ordered Mg0.25Zn0.75Te (P3m1, trigonal); PET-OMat-S (machine-learned potential); ΔEf -0.57 eV atom⁻¹
CrB-type YGe, +1.2% shear strain between [010] and [100]; r2SCAN+D3(BJ)+SOC; DOS within ~0.2 eV of EF 0.449 states/eV per atom; average Fermi velocity 5.014 10⁵ m/s; strain energy per atom 0.580 meV per atom; tangential stress 0.687 GPa
HfAuAl (Amm2); DFT-LDA; DOS within ~0.4 eV of EF 0.549 states/eV per atom
Nb1 Ru2 Zr1 (P4/mmm, tetragonal); r2SCAN meta-GGA; DOS within ~0.2 eV of EF 0.870 states/eV per atom; average Fermi velocity 3.457 10⁵ m/s; direction-averaged Drude plasma frequency 4.834 eV; free-carrier plasma energy in the ab plane 4.861 eV; ħω_p,c 4.779 eV; (ρλ)_avg over directions 9.816 10⁻¹⁶ Ω m²
thortveitite-type Sc2Ge2O7; HSE06+BSE; exciton binding energy (lowest direct state) 1.121 eV; lowest optically allowed excitonic transition energy 5.276 eV; refractive index at 589 nm including excitonic effects 1.953; vs expt.: refractive index 1.847
Ca2 In1 N1 Pt1 (P4/mmm, tetragonal); HSE06 hybrid DFT; calculated bandgap 0.00 eV
Ag4 Al1 Zn2 (I4/mmm, tetragonal); r2SCAN meta-GGA; volume 17.2 Å^3/atom
La1 Pt2 Y1 (Amm2, orthorhombic); DFT (PBEsol); lowest optical phonon frequency at Γ (imaginary shown as negative) 66.96 cm-1
Al1 As1 In4 N4 (Imm2, orthorhombic); r2SCAN meta-GGA; DOS within ~0.2 eV of EF 0.090 states/eV per atom
Cd2 Hg3 S3 Se2 (Imm2, orthorhombic), -2.4% biaxial strain in the (001) plane; Stillinger-Weber (force field); volume 25.5 Å^3/atom
Ca2 F2 Se1 (I4/mmm, tetragonal); PET-MAD-S 1.6+D3(BJ) (machine-learned potential) (remark: without LO-TO splitting); top zone-centre optical mode 373 cm-1
ordered Ta2.5Nb0.5Si (P-4m2, tetragonal); DFT (PBEsol) (remark: doubtful: the cell and its end members may not have kept one structure); E_mix (ref. Nb3Si and Ta3Si, both Pm-3n) 0.158 meV per atom
Mo1 Sb1 Zn1 (I4mm, tetragonal); r2SCAN meta-GGA; bulk resistivity at room temperature 68.3 uOhm cm
ordered Ge0.8Sn0.2Te (Immm, orthorhombic); PET-OMAD-S (machine-learned potential); Voigt–Reuss–Hill shear modulus 29.03 GPa; E_VRH 72.82 GPa; Poisson's ratio (Voigt–Reuss–Hill average) 0.254; longitudinal sound speed in the polycrystalline material 3.675 km s⁻¹; shear sound speed (polycrystalline) 2.109 km s⁻¹; elastic-constant Debye temperature TD 233.5 K
Cs1 K1 Mg1 Se2 (I-4m2, tetragonal); DFT (PBEsol); volume 33.9 Å^3/atom
Hg3ZnSTe3 (Amm2); PET-OMat-S (machine-learned potential); elastic-constant Debye temperature TD 149.3 K